Computed values

Sc4RhNi2Zn (#166) | GGA-PBEsol (remark: without LO-TO splitting) | ω_max(Γ) 261 cm^-1
Mg3Al2Se6 (#146) | PET-OMAD-S (machine-learned potential) (remark: without LO-TO splitting) | ω_max(Γ) 350 cm^-1